Simulation summary

| Compound | Symmetry | Case | Theory | Result |
|---|---|---|---|---|
| WCoPtNi | P-1 | - | r2SCAN meta-GGA | density of states within about 0.4 eV of the Fermi level 1.108 states/eV per atom; highest zone-centre vibration of the computed cell 240.3 cm⁻¹ |
| Y2SnGe | Pm | - | SG4 | density of states within about 0.4 eV of the Fermi level 0.522 states/eV per atom; energy of mixing from YSn and YGe in the Cmcm structure 28.11 meV/atom |
| MgTi2O4 | Fd-3m | (110)-plane biaxial strain: +3% | DFT (PBEsol) | density of states within about 0.4 eV of the Fermi level 0.614 states/eV per atom; energy relative to the unstrained cell 15.61 meV/atom; mean in-plane stress, positive in tension 7.760 GPa |
| ZrTi2N | C2/m | - | DFT-LDA | density of states within about 0.4 eV of the Fermi level 0.632 states/eV per atom |
| SrNiSi3 | Fmm2 | - | HSE12s | density of states within about 0.4 eV of the Fermi level 0.252 states/eV per atom |
| VMo3Cu4Al4 | I4mm | under 8 GPa pressure | r2SCAN meta-GGA | density of states within about 0.4 eV of the Fermi level 0.442 states/eV per atom |
| SiGeC2 | Ama2 | - | GFN1-xTB (tight binding) | density of states within about 0.4 eV of the Fermi level 0.367 states/eV per atom; highest zone-centre vibration of the computed cell 1136 cm⁻¹ |
| ZrMo2S8 | C2/m | - | HSE06+D3(BJ) | density of states within about 0.4 eV of the Fermi level 0.097 states/eV per atom |
| MgMnPt2 | Pmmm | - | rSCAN | density of states within about 0.4 eV of the Fermi level 0.288 states/eV per atom; largest spin moment on one atom 4.105 μB |
| Y2BC3 | Imm2 | - | r2SCAN meta-GGA | density of states within about 0.4 eV of the Fermi level 0.242 states/eV per atom; highest zone-centre vibration of the computed cell 862.0 cm⁻¹ |
| niobium diselenide | C2/m | - | SCAN | density of states within about 0.4 eV of the Fermi level 0.529 states/eV per atom |
| Ta8Ge3C | P422 | - | r2SCAN+rVV10 | density of states within about 0.4 eV of the Fermi level 0.468 states/eV per atom |